First-principles data

| formula | space group | system | theory | remark | result |
|---|---|---|---|---|---|
| trigonal SSe3W2 | P3m1, No. 156 | (0001) in-plane biaxial strain of +0.75% | PBE+D3(BJ) | - | volume per atom 19.5 A^3/atom |
| trigonal Hg4S2SeTe | P3m1, No. 156 | - | PET-OMat-S (machine-learned potential) | - | second-order elastic constant C44 11.66 GPa; ν_H 0.353; longitudinal wave velocity of the polycrystalline aggregate 2.849 km/s; v_t (polycrystal) 1.359 km/s; Debye temperature derived from elastic moduli 145.9 K |
| trigonal S2Se2TiV | P3m1, No. 156 | - | PBE | doubtful: it includes the strain energy of another functional's geometry | E_f -0.96 eV per atom |
| BPO4 | P1 | -1% biaxial strain in the (001) plane | HSE06@PBE | - | calculated E_g 7.69 eV |